Calculated properties

rock-salt lithium bromide; PBE; mean electron mass: 0.35 m_e
tetragonal HfZn<sub>4</sub>SiO<sub>8</sub> (I-4); r2SCAN; mean electron mass: 0.36 m_e
monoclinic Al<sub>3</sub>GaZn<sub>2</sub>O<sub>8</sub> (Cm); PBE; mean electron mass: 0.29 m_e
rhombohedral Tl<sub>6</sub>SeO<sub>6</sub> (R-3); PBE; mean electron mass: 0.76 m_e
alpha-magnesium hydride, pressurized to 16 GPa; PBE+D4; mean electron mass: 0.65 m_e
monoclinic Ga<sub>3</sub>ScO<sub>6</sub> (Cm); PBEsol; mean electron mass: 0.29 m_e
orthorhombic Ti<sub>3</sub>SrBa<sub>2</sub>O<sub>9</sub> (Cmmm), -0.8% [100] uniaxial strain; r2SCAN; mean electron mass: 0.62 m_e
orthorhombic GaInSTe (Pmn2<sub>1</sub>), +3% uniaxial deformation along [100], cell otherwise fixed; PBEsol (remark: doubtful); mean electron mass: 0.40 m_e
CrOCl (chromium(III) oxychloride), 2D slab; PBE+U; mean electron mass: 1.09 m_e
tetragonal tungstic oxide (P4/ncc), +3.6% biaxial strain parallel to (001); WC (remark: doubtful); mean electron mass: 0.23 m_e; vs experiment: unstrained WO3 (P21/c): electron mass = 0.9 m_e (298 K, approximate value)
CaMgNCl (I-4m2); PBE; mean electron mass: 0.23 m_e
monoclinic ordered MoSe<sub>1.25</sub>Te<sub>0.75</sub> (Pm); PBE+D3(BJ) (remark: doubtful); mean electron mass: 0.69 m_e
tetragonal ordered Sn<sub>0.0625</sub>Si<sub>0.4375</sub>Ge<sub>0.5</sub> (P-4m2); PBE; mean electron mass: 0.30 m_e
monoclinic NbTaLi<sub>2</sub>O<sub>6</sub> (C2/c); r²SCAN+rVV10; mean electron mass: 1.54 m_e
rhombohedral ordered Sn<sub>0.2</sub>Si<sub>0.8</sub>C (R3m), -1.5% biaxial strain parallel to (10-10); GFN1-xTB (tight binding); mean electron mass: 0.64 m_e
monoclinic Ga<sub>3</sub>In<sub>4</sub>BN<sub>8</sub> (Pm); PBE; mean electron mass: 0.07 m_e
h-BN (P63/mmc), +1.8% shear strain between [1-100] and [11-20]; MS2; mean electron mass: 0.55 m_e
zinc-blende boron antimonide; PBE; mean electron mass: 0.33 m_e
tetragonal ordered Na<sub>0.5</sub>Li<sub>0.5</sub>H (P4/mmm), -2% biaxial strain parallel to (001); PBE; mean electron mass: 0.46 m_e
hexagonal ZnSnS<sub>2</sub> (P-6m2); PW91; mean electron mass: 0.76 m_e
InGaAl6N8 (Pm); LDA; mean electron mass: 0.29 m_e
orthorhombic Ti<sub>2</sub>ZrPb<sub>3</sub>O<sub>9</sub> (Cmmm); PBE; mean electron mass: 0.69 m_e
B6P5N (Cm), +4.5% shear strain between [100] and [010]; PBEsol; mean electron mass: 0.36 m_e
rhombohedral Zr<sub>3</sub>La<sub>4</sub>O<sub>12</sub> (R-3); PBE; mean electron mass: 1.71 m_e